Compound	Space group	Theory	Result
Hf<sub>2</sub>Zn<sub>3</sub>Ga<sub>3</sub>	Pmmm, no. 47	DFT-r2SCAN	orbital-resolved DOS at E<sub>F</sub> for Hf 5d (eV⁻¹ per Hf atom) 0.53; orbital-resolved DOS at E<sub>F</sub> for Zn 3d (eV⁻¹ per Zn atom) 0.010; orbital-resolved DOS at E<sub>F</sub> for Ga 4s (eV⁻¹ per Ga atom) 0.011; orbital-resolved DOS at E<sub>F</sub> for Ga 4p (eV⁻¹ per Ga atom) 0.14
Y<sub>3</sub>Rh<sub>2</sub>In<sub>4</sub>	P-6, no. 174	DFT-r2SCAN	orbital-resolved DOS at E<sub>F</sub> for Y 4d (eV⁻¹ per Y atom) 0.66; orbital-resolved DOS at E<sub>F</sub> for Rh 4d (eV⁻¹ per Rh atom) 0.36; orbital-resolved DOS at E<sub>F</sub> for In 5s (eV⁻¹ per In atom) 0.030; orbital-resolved DOS at E<sub>F</sub> for In 5p (eV⁻¹ per In atom) 0.42
Zr6Ni2N	C2/m	DFT-r2SCAN	d<sub>NN</sub>(Zr–N) 2.26 Å; d<sub>NN</sub>(Zr–Ni) 2.59 Å
Gd<sub>2</sub>RuO<sub>6</sub>	C2/c, no. 15	DFT-r2SCAN	modulus of rigidity 51.0 GPa; Young's modulus of elasticity 135 GPa; Poisson's ratio (μ) 0.32; mass per unit volume 7.18 g/cm^3; bulk modulus −V(∂P/∂V) 125 GPa; Ranganathan–Ostoja-Starzewski anisotropy index 0.51
Ra<sub>2</sub>AmReO<sub>6</sub>	Fm-3m, no. 225	DFT-r2SCAN	DOS at E<sub>F</sub> with SOC 0.29 per eV per atom
Li<sub>2</sub>HgSnSe<sub>4</sub>	I-42m, no. 121	r2SCAN+rVV10	electron band mass 0.17 m_0
Nb<sub>4</sub>CoAs	P4/mcc, no. 124	DFT-r2SCAN	electronic density of states at the Fermi level N(E<sub>F</sub>) 0.54 per eV per atom
SrPdPtBi<sub>2</sub>	P2<sub>1</sub>/m, no. 11	r2SCAN+rVV10	modulus of rigidity 16.5 GPa; Young's modulus of elasticity 46.4 GPa; Poisson's ratio (μ) 0.40; mass per unit volume 10.6 g/cm^3; bulk modulus −V(∂P/∂V) 80.4 GPa; Ranganathan–Ostoja-Starzewski anisotropy index 0.35